| formula | symmetry | functional | cell volume per atom [A^3/atom] |
|---|---|---|---|
| orthorhombic Mg-Au-In compound Mg8Au2In3 | Cmmm, orthorhombic | r²SCAN | 23.0 |
| orthorhombic Mg-Cu-In compound Mg11Cu4In9 | Cmmm, orthorhombic | r²SCAN | 20.4 |
| triclinic Au-Ga compound Au2Ga13 | P-1, triclinic | r²SCAN | 18.4 |
| monoclinic Ag-Zn-Al compound Ag5Zn2Al5 | C2/m, monoclinic | r²SCAN | 16.1 |
| monoclinic Mg-Ag-Au compound Mg2AgAu2 | C2/m, monoclinic | r²SCAN | 17.5 |
| monoclinic Cs6AgI5 (cesium silver iodide) | C2/m, monoclinic | r²SCAN+rVV10 | 55.9 |
| monoclinic C18H16FNO | P2_1, monoclinic | r²SCAN+rVV10 | 9.0 |
| cubic La4Co7Ge6 (lanthanum cobalt germanide) | Im-3m, cubic | r²SCAN | 18.0 |